Computed values

Pb4TiO6 (Cc) by r²SCAN → band-gap shift per unit pressure -76.2 meV/GPa, calculated ∂Eg/∂(ln V) 2.38 eV, calculated aV (lowest direct gap) 2.24 eV, bulk modulus under hydrostatic loading 31.2 GPa
KNa2BO3 (#59) by r²SCAN shifted to the HSE06 gap → direct absorption edge (α = 1 μm⁻¹) 5.66 eV, calculated onset–gap separation (E_onset − E_gap) 0.99 eV, direct absorption edge (α = 10 μm⁻¹) 6.85 eV, direct absorption coefficient at 589 nm 0.00 per μm, ideal PCE at 0.5 μm absorber thickness (direct transitions only) 0.0 %
intermetallic BaZn3Al2 (#63) by r²SCAN → unscreened Drude plasma energy 3.56 eV, smallest eigenvalue of the unscreened plasma frequency tensor 3.17 eV, first (lowest) plasmon energy 11.10 eV, plasmonic figure of merit −ε′/ε″ at 633 nm 0.23, opaque-surface solar absorptance α_sol 34 %, luminous transmittance T_lum for a 10 nm thin film 14 %
HfRu4Zn2Ge (hafnium ruthenium zinc germanide) (#123) by r²SCAN → average Bader charge of Hf 1.63 e, average Bader charge of Ru -0.60 e, average Bader charge of Zn 0.28 e, average Bader charge of Ge 0.21 e